Computed values

| Compound | System | Theory | Remark | Arrhenius parameter Ea for the rate constant from the adsorbed state at 400 °C [eV] | log₁₀ of the Arrhenius prefactor for the surface reaction starting from the adsorbed state, in s⁻¹, at 400 °C | lg(k/s⁻¹) for the reaction starting from the adsorbed state, 400 °C | Common logarithm of the rate coefficient for the reverse process (per second) at 400 °C | log10 of the reactive sticking coefficient at 400 °C |
|---|---|---|---|---|---|---|---|---|
| non-crystalline SiO2 with 4.1 surface OH groups per square nanometer | reaction [CHO2]* + MoCl5 → Cl* + [CHO2]MoCl4 at a full inhibitor layer of HCOOH (bound by HCOOH + OH* → CHO2* + H2O; 4.1 per nm²), 1.45 nm² supercell, gas pressure 10 Pa | transition-state theory on r2SCAN+rVV10 | not checked against measurements; an unconfirmed saddle; one patch of a glass that a learned potential made; the slab has a lower form; with estimated vibrations | 1.25 | 13.2 | 3.8 | 7.2 | -7.1 |